According to TASK, a Si vacancy near the interface of SiO₂ on the polar faces of 4H-SiC (model 3) (Si face ((0001)) of 4H-SiC in contact with SiO₂, interface 1, 0.6 Å in on the 4H-SiC side, 3 C + 1 O neighbours bonded) (remark: one site in one model; includes a wider rearrangement of the stack; the same calculation in HSE06 missed its lab check) has an ε(-2/-3) − E_VBM, 4H-SiC of 2.58 eV.